r2SCAN run on tetragonal Ti-Fe-Zn compound TiFe₂Zn [P4/mmm, no. 123] finished: CIELAB lightness = 80, redness (a*) = -3, CIELAB b* (+ yellow, − blue) = 5, CIELAB chroma C* = 6
r2SCAN run on monoclinic Ni-Cu-Zn compound Ni₄Cu₂Zn [C2/m, no. 12] finished: compression modulus = 188 GPa
r²SCAN+rVV10 run on GeAsSe [C2/m] finished: stiffness coefficient c46 = -4.2 GPa
r2SCAN run on orthorhombic In₂NpCl₃F₃ [Amm2, no. 38] finished: Np local moment = 2.71 μB
r²SCAN+rVV10 run on monoclinic BaSb₂O₄ [C2/m, no. 12] finished: EFG V_zz (Ba) = -5.44 ×10²¹ V/m², EFG asymmetry parameter η at the Ba site = 0.80, abs(C_Q) for Ba = 31.0 MHz, highest-frequency Ba NQR line = 17.1 MHz
r²SCAN+rVV10 shifted to the HSE06 gap run on triclinic C₂₈H₂₈Cl₂Sn₂ [P-1, no. 2] finished: direct absorption onset at α = 1 μm⁻¹ = 4.98 eV, computed onset energy in excess of the band gap E_g = 0.11 eV, direct absorption onset at α = 10 μm⁻¹ = 5.31 eV, absorption coefficient at 589 nm from direct transitions = 0.00 per μm, ideal solar conversion efficiency of a 0.5 micron thick PV cell without phonon-assisted absorption = 0.0 %
r2SCAN run on Li2Sm2Ge3 [Cmcm] finished: Ge–Ge nearest-neighbor distance = 2.47 Å, NN Li–Ge separation = 2.55 Å, NN Sm–Ge separation = 3.08 Å
r²SCAN+rVV10 run on orthorhombic potassium dichloroargentate [Cmcm, no. 63] finished: K 3p PDOS per atom integrated over occupied states = 6.0, mean energy of the filled potassium 3p states measured from the valence band edge = -12.61 eV, Ag 4d PDOS per atom integrated over occupied states = 9.9, mean energy of the filled silver 4d states measured from the valence band edge = -2.08 eV, Cl 3p PDOS per atom integrated over occupied states = 5.7, mean energy of the filled chlorine 3p states measured from the valence band edge = -2.65 eV
r2SCAN run on orthorhombic Sr-Ca-Ga-Al compound SrCaGaAl [Amm2, no. 38] finished: CIELAB lightness = 74, redness (a*) = -3, CIELAB b* (+ yellow, − blue) = 5, CIELAB chroma C* = 6
r²SCAN shifted to the HSE06 gap run on rhombohedral scandium rhenium oxide (Sc₆ReO₁₂) [R-3, no. 148] finished: refractive index at 589 nm (E ⊥ c) = 2.26, n_c(589 nm) = 2.24
r2SCAN run on orthorhombic barium zinc germanide (Ba₂Zn₅Ge) [Cmcm, no. 63] finished: imaginary part of the dielectric constant due to interband transitions at 0.5 eV = 79, imaginary part of the dielectric constant due to interband transitions at 0.75 eV = 44, imaginary part of the dielectric constant due to interband transitions at 1 eV = 38, imaginary part of the dielectric constant due to interband transitions at 1.25 eV = 28, imaginary part of the dielectric constant due to interband transitions at 1.5 eV = 23, imaginary part of the dielectric constant due to interband transitions at 2 eV = 19
r2SCAN run on tetragonal Sc-Fe-Ag compound Sc₂FeAg [P4/mmm, no. 123] finished: enthalpy of formation = -0.12 eV/atom